First-principles data

Compound, Space group, Case, Method, Result
Ta3MoN4, "P2/m, No. 10", "arsenic replacing nitrogen (AsN) (next to 1 Mo and 5 Ta), substitution level 1/16", DFT-r2SCAN, mean density of states in a window of roughly ±0.4 eV centred on EF 0.325 states/eV per atom
Co6NiSi7, "C2/m, No. 12", -, DFT-PBEsol, mean density of states in a window of roughly ±0.4 eV centred on EF 0.633 states/eV per atom; spin polarisation of the electronic states near the Fermi level -23.81 %; maximum site-projected spin moment 0.544 μ_B
Ta2W2S3Se5, P3m1, -, DFT-HSE06, mean density of states in a window of roughly ±0.4 eV centred on EF 0.281 states/eV per atom
Zr5TaRu8Al2, P2/m, -, MGGAC, mean density of states in a window of roughly ±0.4 eV centred on EF 0.246 states/eV per atom
Hf3SSe3Te2, "P3m1, No. 156", "chlorine replacing sulfur (ClS), substitution level 1/4", vdW-DF-cx, mean density of states in a window of roughly ±0.4 eV centred on EF 0.276 states/eV per atom
Ti5Pt4Pd, "P4/mmm, No. 123", -, DFT-PBEsol, mean density of states in a window of roughly ±0.4 eV centred on EF 0.999 states/eV per atom
Zr5Te6, "P-3m1, No. 164", "molybdenum replacing zirconium (MoZr) (site 2 of 4), substitution level 1/15", DFT-r2SCAN, mean density of states in a window of roughly ±0.4 eV centred on EF 0.598 states/eV per atom
LaY5Sb6, "C2/m, No. 12", -, DFT-PBEsol, mean density of states in a window of roughly ±0.4 eV centred on EF 0.174 states/eV per atom